DFT results

compound  symmetry  case  theory  result
Ti$_2$SiGeO$_8$  Immm, #71  +1.5% equibiaxial strain in (001)  rigid-ion Morse (force field)  strain energy 8.170 meV/atom; avg. in-plane stress (+ = tension) 8.797 GPa
Ti$_5$C$_2$N$_3$  I4/mmm, #139  +3% axial strain along [001] at fixed cross-section  PET-OMat-S (machine-learned potential)  strain energy 12.38 meV/atom; uniaxial tensile stress (negative in compression) 12.67 GPa
GaAl2Sb3  P3m1  +2.4% biaxial strain in the (10-10) plane, other dimensions held  r²SCAN+D3(BJ)-ATM+SOC  strain energy 13.60 meV/atom; avg. in-plane stress (+ = tension) 2.977 GPa
MgGeN$_2$  R-3m, #166  -1% equibiaxial strain in (0001)  vdW-DF-C09  strain energy 3.228 meV/atom; avg. in-plane stress (+ = tension) -5.395 GPa
InGa2PAs2  P3m1  +3% uniaxial strain along [11-20], other dimensions held  DFT (PBE)  strain energy 6.954 meV/atom; uniaxial tensile stress (negative in compression) 2.967 GPa
Ga$_2$MgGeN$_4$  I-4, #82  +1.5% equibiaxial strain in (110)  DFT (PBEsol)  strain energy 5.965 meV/atom; avg. in-plane stress (+ = tension) 5.448 GPa
Ga5P2As2Sb  R3m  -1.5% biaxial strain in the (0001) plane  DFT (PBE)  strain energy 5.207 meV/atom; avg. in-plane stress (+ = tension) -2.273 GPa
beta-K$_2$CO$_3$  -  +1% [010] uniaxial strain  DFT (r2SCAN)  strain energy 0.230 meV/atom; uniaxial tensile stress (negative in compression) 0.589 GPa